{"formula": "Ba1 Pt2 Sn1", "sg": "Pmmn, no. 59", "xc": "DFT (r2SCAN)", "optical reflectivity R at 450 nm [%]": 39, "optical reflectivity R at 550 nm [%]": 56, "optical reflectivity R at 633 nm [%]": 59, "optical reflectivity R at 650 nm [%]": 59}
{"formula": "L1₁-ordered PtCu", "xc": "DFT (r2SCAN)", "number of electrons in occupied 5d states per Pt atom": 9.1, "Pt 5d-band center vs. E_F (occupied states) [eV]": -3.49, "number of electrons in occupied 3d states per Cu atom": 9.8, "Cu 3d-band center vs. E_F (occupied states) [eV]": -2.35}
{"formula": "Ti2RhAu6", "sg": "C2/m", "xc": "DFT (r2SCAN)", "Ti 3d PDOS at E_F (states/eV/Ti atom)": 1.21, "Rh 4d PDOS at E_F (states/eV/Rh atom)": 0.34, "Au 5d PDOS at E_F (states/eV/Au atom)": 0.090}
{"formula": "Cr3 Rh4 Si1", "sg": "I4/mmm, no. 139", "xc": "DFT (r2SCAN)", "main component V_zz of the EFG tensor at Rh [×10²¹ V/m²]": 2.64, "η_Q(Rh)": 0.46, "main component V_zz of the EFG tensor at Si [×10²¹ V/m²]": 0.00}
{"formula": "Sc3Te4", "sg": "Cmmm", "xc": "r2SCAN+rVV10", "bare conduction-electron plasma energy E_p [eV]": 3.11, "lowest bare plasma energy over all polarisations [eV]": 2.95, "lowest bulk plasmon energy [eV]": 0.89, "transparency bandwidth above the plasmon resonance [eV]": 0.00, "solar absorptance α_s (opaque) [%]": 66, "T_lum (film thickness 10 nm) [%]": 40}
{"formula": "Mn2 Sc1 Si2", "sg": "Pbcm, no. 57", "xc": "DFT (r2SCAN)", "formation energy [eV atom⁻¹]": -0.53}
{"formula": "Ru5 W1", "sg": "Amm2, no. 38", "xc": "DFT (r2SCAN)", "interband ε_2 at 0.5 eV": 140, "interband ε_2 at 0.75 eV": 66, "interband ε_2 at 1 eV": 46, "interband ε_2 at 1.25 eV": 42, "interband ε_2 at 1.5 eV": 40, "interband ε_2 at 2 eV": 45}
{"formula": "Ac1 O9 Pu2 Rb3", "sg": "P3̄m1, no. 164", "xc": "DFT (r2SCAN)", "electron DOS effective mass [mₑ]": 12, "effective density of states in the conduction band at 300 K [cm⁻³]": 1e+21, "energy difference from the first conduction band to the next with the same spin [eV]": 0.00, "effective hole mass [mₑ]": 6.6, "density of states effective mass of holes [mₑ]": 7.7, "effective valence band density of states (300 K) [cm⁻³]": 5.3e+20}
{"formula": "Li4 P2 S6", "sg": "P3̄m1, no. 164", "xc": "DFT (r2SCAN)", "Pugh's ductility index (B/G)": 1.39, "longitudinal speed of sound [km s⁻¹]": 5.78, "v_t [km s⁻¹]": 3.50, "average acoustic velocity [km s⁻¹]": 3.87, "characteristic Debye temperature Θ [K]": 442, "minimum lattice thermal conductivity [W/m·K]": 1.0}
{"formula": "Ir3 La2 Pt1 Si4", "sg": "P4̄m2, no. 115", "xc": "DFT (r2SCAN)", "L*": 73, "a* (CIELAB colour)": 5, "CIELAB b*": 9, "CIELAB chroma C*": 10}
{"formula": "SnN2Se2", "sg": "C2/m", "xc": "r2SCAN+rVV10", "main component V_zz of the EFG tensor at Se [×10²¹ V/m²]": -8.58, "η_Q(Se)": 0.01}
{"formula": "C₆H₅Cl₃Se", "sg": "P1̄, no. 2", "xc": "r2SCAN+rVV10", "energy above the convex hull [meV/atom]": 180, "cohesive energy [eV atom⁻¹]": 4.42, "theoretical density [g cm⁻³]": 2.16}
{"formula": "La1 O3 Y1", "sg": "C2, no. 5", "xc": "hybrid DFT (HSE06)", "calculated band-gap energy [eV]": 4.84}
{"formula": "Mg6Pd2Zn", "sg": "P-3m1", "xc": "DFT (r2SCAN)", "maximum ρλ over the transport axes [×10⁻¹⁶ Ω m²]": 17.4}
{"formula": "Ba2 Pd3 Sb4 Y1", "sg": "P4̄m2, no. 115", "xc": "r2SCAN+rVV10", "maximum ρλ over the transport axes [×10⁻¹⁶ Ω m²]": 116}
{"formula": "Ac2 H8 Mg1", "sg": "Imm2, no. 44", "xc": "r2SCAN shifted to the HSE06 gap", "direct absorption onset at α = 1 μm⁻¹ [eV]": 3.63, "calculated absorption onset energy minus bandgap [eV]": 0.74, "direct absorption onset at α = 10 μm⁻¹ [eV]": 3.74, "α at 589 nm (direct transitions only) [per μm]": 0.00, "η_max of an ideal 0.5 μm thick solar cell (direct transitions only) [%]": 0.6}